At the r2SCAN level, a La substitutional on Ba (La_Ba) in ordered Ba0.5Sr0.5 in P6_3/mmc (1/18 substitution) shows a density of states N(E) averaged over approximately EF ± 0.4 eV of 1.519 states/eV per atom.

According to TASK, Hf3N7Ti4 in I4mm has a density of states N(E) averaged over approximately EF ± 0.4 eV of 0.377 states/eV per atom.

At the PBEsol level, the neutral Pd vacancy (V_Pd) (site 1 of 5) in Ag3GePd12 in P4/mmm (supercell size: 32 atoms) shows a density of states N(E) averaged over approximately EF ± 0.4 eV of 0.935 states/eV per atom.

According to HSE06, Sn substituting for Co in Co3Si in P63/mmc (1 in 18) has a density of states N(E) averaged over approximately EF ± 0.4 eV of 0.419 states/eV per atom.